- orthorhombic CuFeZn4 (Cmmm): r2SCAN meta-GGA mean Bader charge (Fe) 0.18 e, mean Bader charge (Cu) -0.21 e, mean Bader charge (Zn) 0.01 e
- MoRhP (Pnma): r2SCAN meta-GGA elastic constant (C44) 116 GPa, elastic constant (C55) 91.3 GPa, elastic constant (C66) 167 GPa
- monoclinic Ca2GaIrO6 (C2/m): r2SCAN meta-GGA elastic constant (C11) 277 GPa, elastic constant (C12) 123 GPa, elastic constant (C13) 167 GPa, elastic constant (C22) 282 GPa, elastic constant (C23) 121 GPa, elastic constant (C33) 286 GPa
- In3SnBr5 (P212121): HSE06 hybrid DFT calculated band gap 2.65 eV